reduced-density amorphous InGaZnO$_{4}$ (ρ = 4.75 g cm⁻³), O atom (bonded to 2 Ga and 1 Zn at 1.85 to 2.22 Å), pristine structure from quench run 5 by HSE06 on r2SCAN geometries (remark: such values missed their lab check; a learned potential made the glass) -> NQCC C_Q for ¹⁷O 6.22 MHz